First-principles data

r²SCAN+rVV10 gives Sn2MnSe3S3 [Cm] a net spin moment of 0.3 μB per atom.
DFT (PBEsol) predicts that Hf<sub>4</sub>MoWPb<sub>2</sub> [P4/mmm] (ε<sub>biax</sub> = +3% in the (100) plane) has a V/N of 20 A^3/atom.
DFT (PBEsol) predicts that In6GaBi [P4/mmm] (+3% biaxial strain in the (100) plane) (remark: doubtful) has a ΔE vs. the undeformed cell of 5.376 meV/atom.
WC gives Ni3Se4 [Fd-3m] a density of electronic states g(E) within roughly 0.4 eV on either side of the Fermi level of 0.651 states/eV per atom.
HSE06 hybrid DFT gives C14H24N2NiO15P4 [C2/c] (at 1 GPa) a calculated band gap E<sub>g</sub> of 4.1 eV.
DFT-LDA gives B1 strontium monoxide a Hill-averaged Poisson ratio of 0.245, an aggregate compressional wave velocity V<sub>P</sub> of 5.989 km/s, a transverse sound velocity v<sub>t</sub> of the polycrystalline aggregate of 3.480 km/s and a Debye temperature derived from elastic moduli of 452.9 K. Measurements on SrO (Fm-3m) find a Poisson's ratio of 0.21 (cubic, polycrystal, 293 K), a longitudinal speed of sound of 5.674 km/s (300 K, Hill average of single-crystal elastic constants), a transverse speed of sound of 3.43 km/s (300 K, Hill average of single-crystal elastic constants) and a Debye temperature of 437.8 K (rock salt, 298 K, from elastic constants, Hill average of single-crystal elastic constants, ultrasonic pulse).
DFT (PBE) gives LaFe<sub>3</sub>Sn<sub>6</sub> [Pmmn] a largest local magnetic moment (spin contribution) of 1.600 μB.
SOGGA predicts that PdSiTe [Pca21] has a lowest ω<sub>opt</sub>(Γ) (< 0 if imaginary) of 85.26 1/cm.